Simulation summary

crystal  space group  system  method  theoretical band gap [eV]
tetragonal rubidium tellurate  I4/mmm  -  RS-DDH  3.99
tetragonal YPt₃P  P4mm  (001) in-plane biaxial strain of -2%  DFT-PBEsol  0.00